First-principles data

Formula  Symmetry  Theory  Remark  Energy of mixing from MoP and MoAs in the P-6m2 structure [meV/atom]
Mo3AsP2  R32  AM05  doubtful: it includes the strain energy of another functional's geometry  21.44